DFT results

DFT-LDA predicts that monoclinic Pb2Cd2SeTe3 (Pm) (remark: doubtful: it includes the strain energy of another functional's geometry) has a formation enthalpy of -0.3 eV atom⁻¹.
PBEsol+SOC gives tetragonal cobaltous sulfide (CoS) (P4/nmm) a near-Fermi-level density of states (DOS, window half-width ≈ 0.4 eV) of 0.842 states/eV per atom, a largest atomic spin magnetic moment of 0.416 μ_B and a largest orbital moment magnitude on any atom of 0.008 μ_B.
HSE predicts that orthorhombic Mg2CdPt3Zn2 (Immm) has a volume per atom of 16 A^3/atom.
r²SCAN gives orthorhombic In5GaP5As (Pmm2) a calculated minimum direct band gap of 0.894 eV.